Computed values

We ran DFT (r2SCAN) on an O atom (of a hydroxyl; neighbours Ga at 1.87 Å (which has 3 O), In at 2.18 Å (5 O); H at 0.984 Å; 0.98 Å from the defect) at an O vacancy holding two H (charge +2; as one H on metal and a hydroxyl; the missing O was bonded to 3 In and 1 Ga; nearest metals Ga at 1.9 Å, In at 2.3 Å, In at 2.4 Å, In at 2.6 Å and In at 3.5 Å) in low-density amorphous InGaZnO4 (5.53 g/cm³) (remark: such values missed their lab check; a learned potential made the glass; includes a lasting rearrangement of the glass) and found that its oxygen-17 quadrupolar coupling C_Q is 7.25 MHz and its quadrupole asymmetry parameter η is 0.46.